a-InGaZnO$_4$ cooled at a rate of 270 × 10¹² K/s, O vacancy with one H 3.0 Å away (charge 0; as H on metal; the missing O was bonded to 1 In, 1 Ga and 1 Zn; the metals nearest to the vacant site are Zn at 1.7 Å, In at 2.1 Å, Ga at 2.5 Å, Zn at 3.2 Å and Zn at 3.5 Å)
functional: DFT-r2SCAN
remark: not checked against measurements; a learned potential made the glass; this form is never the stable one in HSE06
rms EPR linewidth ΔB$_{rms}$ (whole pattern, In, Ga and H hyperfine structure): 103.5 mT
standard deviation σ of the entire In, Ga and H hyperfine pattern in ESR after removing the nucleus with the largest contribution: 11.4 mT
spin participation ratio (as a fraction of a cell of about 170 atoms): 0.046

amorphous Ga-Zn oxide (Ga:Zn = 5:1), O vacancy with two H 3.8 and 4.0 Å away (charge +1; as unbonded H and H on metal; the missing O was bonded to 3 Ga; the metals nearest to the vacant site are Ga at 1.7 Å, Ga at 2.1 Å, Ga at 2.5 Å, Ga at 3.0 Å and Ga at 3.4 Å)
functional: HSE06 on r2SCAN geometries
remark: not checked against measurements; a learned potential made the glass; this form is never the stable one in HSE06
rms EPR linewidth ΔB$_{rms}$ (whole pattern, In, Ga and H hyperfine structure): 23.5 mT
standard deviation σ of the entire In, Ga and H hyperfine pattern in ESR after removing the nucleus with the largest contribution: 4.5 mT
spin participation ratio (as a fraction of a cell of about 170 atoms): 0.016